{"compound": "AlPS₄ (aluminum thiophosphate)", "space_group": "I4̄", "method": "r2SCAN meta-GGA", "max. EO coefficient r_ij [pm/V]": 3.23, "maximum n³r [pm/V]": 33.3, "maximum electro-optic figure of merit n³r/ε (ε along the field) [pm/V]": 4.86}
{"compound": "Na₂BeO₂ (sodium beryllate)", "space_group": "P2₁/c", "method": "r2SCAN meta-GGA", "max. EO coefficient r_ij [pm/V]": 0.00, "maximum n³r [pm/V]": 0.00, "maximum electro-optic figure of merit n³r/ε (ε along the field) [pm/V]": 0.00}